Crystal & Case & Method & Remark & Result \\
\hline
a 6-atom In cluster on monolayer MoS2 & lowest form found, unreacted with the surface & HSE06+D3(BJ)//r2SCAN+rVV10 & the same calculation in r2SCAN+rVV10 missed its lab check; a larger cell may hold a lower, longer shape & cluster binding energy per atom with respect to atoms in vacuum (> 0 if bound) 1.97 eV; fragmentation energy into adsorbed clusters of 4 and 2 atoms 1.10 eV \\
cluster of 3 Ni atoms on the bare MgO(100) surface & lowest total energy among the structures sampled, no cluster-surface reaction & rev-vdW-DF2 & the same calculation in r2SCAN+rVV10 missed its lab check; the program warned about an electronic state & cluster binding energy per atom with respect to atoms in vacuum (> 0 if bound) 2.74 eV \\
Nb ad-cluster of 3 atoms on Si(111) with full H termination, one H to each top Si atom & lowest energy found, reactions with the surface allowed & GGA-PBEsol & the same calculation in r2SCAN+rVV10 missed its lab check; it reacts with the surface, and a lower structure may well be missing; the program warned about an electronic state & cluster binding energy per atom with respect to atoms in vacuum (> 0 if bound) 6.24 eV \\
a 2-atom Pt cluster on bare AlN(10-10) & lowest form found, unreacted with the surface & rev-vdW-DF2 & the same calculation in r2SCAN+rVV10 missed its lab check; the program warned about an electronic state & cluster binding energy per atom with respect to atoms in vacuum (> 0 if bound) 4.41 eV \\